DFT results

compound; symmetry; case; functional; remark; result
D019 GaTi3; P63/mmc; (0001) plane strained biaxially by +1.5%, remaining dimensions unchanged; r²SCAN; without LO-TO splitting; top optical phonon 282 cm-1
Al8BGe5; R-3m; -; PET-OMat-S (machine-learned potential); -; energy of formation 0.20 eV/atom
ordered Hf0.5Zr0.5O2; P-4m2; under +4.5% shear between [001] and [110]; GGA-PBEsol; -; "energy relative to the unstrained cell 2.126 meV/atom; shear stress 1.410 GPa"
Pb2Pt3TeS; R3m; -; PET-OMAD-S (machine-learned potential); doubtful: it relaxed to a cell whose proportions differ from the given one's by over 8%; energy of formation -0.24 eV/atom